r2SCAN run on HfNbBe2B2 (P63/mmc) finished: formation energy = -0.69 eV/atom
r2SCAN run on CaCu2F8 (I422) finished: formation energy = -2.29 eV/atom
r2SCAN+rVV10 run on hexagonal Rb2Se (P-62m) finished: formation energy = -1.26 eV/atom
PBE run on antifluorite Cu2S finished: formation energy = -0.04 eV/atom; vs experimental value: Cu2S (chalcocite, P21/c): formation enthalpy = -79.5 kJ/mol (298.15 K)
r2SCAN run on cubic LiI (Fm-3m) finished: formation energy = -1.37 eV/atom; vs experimental value: formation enthalpy = -64.6 kcal/mol (NaCl type, 298 K)
r2SCAN run on monoclinic SrMgMnSb2 (C2) finished: formation energy = -0.80 eV/atom
PBE run on monoclinic Na4PtCrSe4 (P21) finished: formation energy = -0.78 eV/atom
r2SCAN run on monoclinic Na3TaO4 (P2/c) finished: formation energy = -2.52 eV/atom
r2SCAN run on monoclinic ordered AuI0.5Cl1.5 (Cc) finished: formation energy = -0.32 eV/atom
PBE run on tetragonal Mn2Co3NiGe2 (I-42d) finished: formation energy = -0.21 eV/atom
r2SCAN run on monoclinic V6O13 (Cm) finished: formation energy = -2.56 eV/atom; vs experimental value: V6O13 (C2/m): formation enthalpy = -1062 kcal/mol (298 K)
r2SCAN+rVV10 run on hexagonal NH4CoCl3 (P63) finished: formation energy = -0.82 eV/atom